Calculated properties

GGA-PBE run on Cd9 Hg1 S12 Zn2 (space group #8) (remark: doubtful: it includes the strain energy of another functional's geometry) finished: alloy formation enthalpy from the Cm parent compounds Cd3ZnS4 and Cd3HgS4 = -2.713 meV per atom